Simulation summary

formula; case; functional; remark; result
amorphous In-Ga-Zn oxide (In:Ga:Zn = 10:1:1); "O atom (bonded to 2 In and 1 Zn; 2.88 Å from the defect) at an O vacancy holding one H (charge +1; as H on metal; the missing O was bonded to 3 In and 1 Zn; nearest metals In at 2.2 Å, In at 2.3 Å, Zn at 2.7 Å, In at 2.7 Å and Zn at 3.6 Å)"; LAK on r2SCAN geometries; "such values missed their lab check; a learned potential made the glass"; quadrupole coupling C_Q of ¹⁷O -5.44 MHz
amorphous oxide with a metal composition of In:Ga:Zn = 2:1:1; "O atom (neighbours Ga at 1.84 Å (which has 4 O), In at 2.15 Å (5 O), In at 2.16 Å (6 O); 3.11 Å from the defect) at an O vacancy with one H 2.1 Å away (charge -1; as H on metal; the missing O was bonded to 2 In and 1 Ga; the metals nearest to the vacant site are Ga at 1.5 Å, In at 1.7 Å, In at 2.3 Å, Ga at 3.8 Å and In at 3.9 Å)"; HSE06 on r2SCAN geometries; "such values missed their lab check; a learned potential made the glass; metals trap two of the electrons, and in HSE06 such forms are almost never as stable as charge +1"; "quadrupole coupling C_Q of ¹⁷O -4.13 MHz; field-gradient asymmetry η 0.80"
amorphous Ga-Zn oxide (Ga:Zn = 1:1); O atom (bonded to 3 Ga at 1.83 to 2.03 Å), defect-free, quenched sample 3; r²SCAN; "such values missed their lab check; a learned potential made the glass"; "quadrupole coupling C_Q of ¹⁷O 5.05 MHz; field-gradient asymmetry η 0.21"
amorphous In-Ga oxide (In:Ga = 2:1); "O atom (bonded to 1 In and 2 Ga; 2.52 Å from the defect) at an O vacancy with one H 2.6 Å away (charge -1; as H on metal; the missing O was bonded to 3 In and 1 Ga; the metals nearest to the vacant site are In at 1.7 Å, Ga at 2.2 Å, In at 2.2 Å, Ga at 2.5 Å and Ga at 3.5 Å)"; LAK on r2SCAN geometries; "such values missed their lab check; a learned potential made the glass; metals trap two of the electrons, and in HSE06 such forms are almost never as stable as charge +1"; quadrupole coupling C_Q of ¹⁷O 6.32 MHz
amorphous In-Ga-Zn oxide (In:Ga:Zn = 1:3:6); "O atom (bonded to 1 In and 3 Zn; 2.54 Å from the defect) at interstitial H (charge -1; as H on metal; nearest metals Zn at 1.7 Å, Zn at 1.8 Å, Zn at 1.9 Å, Zn at 2.4 Å and Ga at 3.1 Å)"; LAK on r2SCAN geometries; "such values missed their lab check; a learned potential made the glass; usually not the lowest form at this charge; includes a lasting rearrangement of the glass"; quadrupole coupling C_Q of ¹⁷O 2.00 MHz
amorphous oxide with a metal composition of In:Ga:Zn = 1:1:2; O atom (bonded to 1 Ga and 3 Zn at 1.87 to 2.06 Å), defect-free, melt-quenched sample 7; HSE06 on r2SCAN geometries; "such values missed their lab check; a learned potential made the glass"; quadrupole coupling C_Q of ¹⁷O -2.99 MHz
a-In2O3; "O atom (bonded to 3 In; 2.75 Å from the defect) (the higher in coupling of 2 such) at interstitial H (charge -1; as H on metal; nearest metals In at 2.1 Å, In at 2.2 Å, In at 2.4 Å, In at 2.5 Å and In at 3.2 Å)"; LAK on r2SCAN geometries; "such values missed their lab check; a learned potential made the glass; usually not the lowest form at this charge; includes a lasting rearrangement of the glass"; quadrupole coupling C_Q of ¹⁷O 5.19 MHz
amorphous In-Ga-Zn oxide (In:Ga:Zn = 5:1:3); "O atom (bonded to 3 In; 3.54 Å from the defect) at interstitial H (charge -1; as a hydroxyl; nearest metals Zn at 2.6 Å, In at 2.6 Å, Ga at 2.6 Å, Zn at 2.6 Å and Ga at 2.7 Å)"; LAK on r2SCAN geometries; "such values missed their lab check; a learned potential made the glass; it may ionize in a larger cell; metals trap two of the electrons, and in HSE06 such forms are almost never as stable as charge +1; includes a lasting rearrangement of the glass"; quadrupole coupling C_Q of ¹⁷O 4.22 MHz
a-Ga-Zn-O (cation ratio Ga:Zn = 2:1); "O atom (bonded to 3 Ga and 1 Zn; 3.41 Å from the defect) at an O vacancy holding one H (charge +1; as H on metal; the missing O was bonded to 2 Ga and 2 Zn; nearest metals Ga at 1.7 Å, Ga at 2.2 Å, Zn at 2.5 Å, Zn at 2.5 Å and Zn at 2.9 Å)"; r²SCAN; "such values missed their lab check; a learned potential made the glass"; "quadrupole coupling C_Q of ¹⁷O -1.58 MHz; field-gradient asymmetry η 0.75"
amorphous In-Zn oxide (In:Zn = 1:5); "O atom (bonded to 4 Zn; 3.83 Å from the defect) at interstitial H (charge -1; as a hydroxyl; nearest metals Zn at 2.4 Å, Zn at 2.4 Å, Zn at 2.5 Å, Zn at 2.6 Å and Zn at 2.6 Å)"; r²SCAN; "such values missed their lab check; a learned potential made the glass; it may ionize in a larger cell; metals trap two of the electrons, and in HSE06 such forms are almost never as stable as charge +1; includes a lasting rearrangement of the glass"; "quadrupole coupling C_Q of ¹⁷O 1.95 MHz; field-gradient asymmetry η 0.38"
amorphous In-Ga-Zn oxide (In:Ga:Zn = 2:1:2); "O atom (bonded to 2 In and 2 Ga; 2.79 Å from the defect) at an O vacancy holding one H (charge +1; as H on metal; the missing O was bonded to 2 In and 1 Zn; nearest metals In at 2.1 Å, Zn at 2.5 Å, Zn at 2.6 Å, In at 2.7 Å and Zn at 3.2 Å)"; HSE06 on r2SCAN geometries; "such values missed their lab check; a learned potential made the glass"; quadrupole coupling C_Q of ¹⁷O 3.01 MHz
amorphous In-Ga oxide (In:Ga = 1:2); "O atom (bonded to 3 In; 2.99 Å from the defect) at an O vacancy holding one H (charge -1; as H on metal; the missing O was bonded to 3 Ga; nearest metals Ga at 1.6 Å, Ga at 2.1 Å, Ga at 2.9 Å, In at 3.1 Å and In at 3.4 Å)"; r²SCAN; "such values missed their lab check; a learned potential made the glass; metals trap two of the electrons, and in HSE06 such forms are almost never as stable as charge +1; includes a lasting rearrangement of the glass"; "quadrupole coupling C_Q of ¹⁷O 5.51 MHz; field-gradient asymmetry η 0.52"
a-In-Zn-O (cation ratio In:Zn = 2:1); "O atom (bonded to 2 In and 2 Zn; 3.17 Å from the defect) at interstitial H (charge -1; as a hydroxyl; nearest metals Zn at 2.4 Å, Zn at 2.5 Å, Zn at 2.5 Å, Zn at 2.6 Å and In at 3.0 Å)"; LAK on r2SCAN geometries; "such values missed their lab check; a learned potential made the glass; it may ionize in a larger cell; metals trap two of the electrons, and in HSE06 such forms are almost never as stable as charge +1"; quadrupole coupling C_Q of ¹⁷O 1.89 MHz
a-Ga-Zn-O (cation ratio Ga:Zn = 1:2); "O atom (neighbours Ga at 1.92 Å (which has 4 O), Ga at 1.93 Å (4 O), Zn at 1.94 Å (3 O); 2.93 Å from the defect) at an O vacancy holding one H (charge +1; as H on metal; the missing O was bonded to 1 Ga and 3 Zn; nearest metals Ga at 1.9 Å, Zn at 2.0 Å, Zn at 2.5 Å, Zn at 2.6 Å and Zn at 3.5 Å)"; r²SCAN; "such values missed their lab check; a learned potential made the glass"; "quadrupole coupling C_Q of ¹⁷O 3.94 MHz; field-gradient asymmetry η 0.47"
a-In-Zn-O (cation ratio In:Zn = 5:1); O atom (bonded to 4 In at 2.12 to 2.24 Å), defect-free, melt-quenched sample 5; r²SCAN; "such values missed their lab check; a learned potential made the glass"; "quadrupole coupling C_Q of ¹⁷O 2.46 MHz; field-gradient asymmetry η 0.72"
amorphous In-Ga oxide (In:Ga = 3:1); "O atom (bonded to 4 In; 2.64 Å from the defect) at an O vacancy holding one H (charge +1; as H on metal; the missing O was bonded to 3 In and 1 Ga; nearest metals In at 2.1 Å, Ga at 2.2 Å, In at 2.2 Å, In at 2.5 Å and In at 3.4 Å)"; HSE06 on r2SCAN geometries; "such values missed their lab check; a learned potential made the glass"; quadrupole coupling C_Q of ¹⁷O 2.35 MHz
amorphous oxide with a metal composition of In:Ga:Zn = 3:2:1; "O atom (bonded to 2 In and 2 Ga; 3.95 Å from the defect) at an O vacancy holding two H (charge +2; as one H on metal and a hydroxyl; the missing O was bonded to 2 In and 1 Ga; nearest metals In at 2.0 Å, In at 2.1 Å, Ga at 2.8 Å, Ga at 3.0 Å and Ga at 3.4 Å)"; HSE06 on r2SCAN geometries; "such values missed their lab check; a learned potential made the glass"; quadrupole coupling C_Q of ¹⁷O -2.19 MHz
amorphous In-Ga oxide (In:Ga = 1:5); "O atom (bonded to 2 In and 1 Ga; 3.96 Å from the defect) at interstitial H (charge -1; as H on metal; nearest metals Ga at 1.5 Å, Ga at 2.7 Å, Ga at 2.8 Å, Ga at 2.9 Å and Ga at 3.1 Å)"; HSE06 on r2SCAN geometries; "such values missed their lab check; a learned potential made the glass; usually not the lowest form at this charge"; quadrupole coupling C_Q of ¹⁷O -3.86 MHz
amorphous oxide with a metal composition of In:Ga:Zn = 1:4:1; O atom (bonded to 1 In and 2 Ga at 1.82 to 2.18 Å), defect-free, melt-quenched sample 8; HSE06 on r2SCAN geometries; "such values missed their lab check; a learned potential made the glass"; quadrupole coupling C_Q of ¹⁷O 5.38 MHz
a-Ga-Zn-O (cation ratio Ga:Zn = 5:1); "O atom (bonded to 3 Ga; 3.08 Å from the defect) at an O vacancy (charge +2; the missing O was bonded to 3 Ga; nearest metals Ga at 1.6 Å, Ga at 2.2 Å, Ga at 2.6 Å, Ga at 3.3 Å and Ga at 3.4 Å)"; r²SCAN; "such values missed their lab check; a learned potential made the glass; includes a lasting rearrangement of the glass"; "quadrupole coupling C_Q of ¹⁷O 4.91 MHz; field-gradient asymmetry η 0.60"
a-In-Ga-O (cation ratio In:Ga = 1:1); "O atom (bonded to 1 In and 2 Ga; 3.38 Å from the defect) at interstitial H (charge -1; as H on metal; nearest metals Ga at 1.8 Å, In at 2.1 Å, In at 2.3 Å, In at 3.0 Å and Ga at 3.3 Å)"; r²SCAN; "such values missed their lab check; a learned potential made the glass; usually not the lowest form at this charge"; "quadrupole coupling C_Q of ¹⁷O 3.14 MHz; field-gradient asymmetry η 0.59"
a-In-Zn-O (cation ratio In:Zn = 1:1); "O atom (neighbours Zn at 1.90 Å (which has 4 O), Zn at 1.96 Å (3 O), In at 2.05 Å (6 O), Zn at 2.29 Å (4 O); 2.52 Å from the defect) at an O vacancy with one H 2.3 Å away (charge -1; as H on metal; the missing O was bonded to 1 In and 3 Zn; the metals nearest to the vacant site are In at 1.9 Å, Zn at 2.0 Å, Zn at 2.2 Å, Zn at 2.2 Å and In at 3.0 Å)"; r²SCAN; "such values missed their lab check; a learned potential made the glass; it may ionize in a larger cell; metals trap two of the electrons, and in HSE06 such forms are almost never as stable as charge +1"; "quadrupole coupling C_Q of ¹⁷O 1.89 MHz; field-gradient asymmetry η 0.63"
amorphous oxide with a metal composition of In:Ga:Zn = 2:1:3; "O atom (neighbours Zn at 2.00 Å (which has 4 O), Zn at 2.02 Å (4 O), Zn at 2.07 Å (4 O), In at 2.12 Å (4 O); 2.32 Å from the defect) at an O vacancy (charge +2; the missing O was bonded to 2 In and 1 Zn; nearest metals Zn at 2.1 Å, In at 2.4 Å, In at 2.8 Å, Zn at 3.1 Å and Zn at 3.1 Å)"; LAK on r2SCAN geometries; "such values missed their lab check; a learned potential made the glass; includes a lasting rearrangement of the glass"; "quadrupole coupling C_Q of ¹⁷O 1.22 MHz; field-gradient asymmetry η 0.32"
a-Ga-Zn-O (cation ratio Ga:Zn = 1:5); O atom (bonded to 4 Zn at 1.92 to 2.03 Å), defect-free, melt-quenched sample 3; r²SCAN; "such values missed their lab check; a learned potential made the glass"; "quadrupole coupling C_Q of ¹⁷O 1.66 MHz; field-gradient asymmetry η 0.65"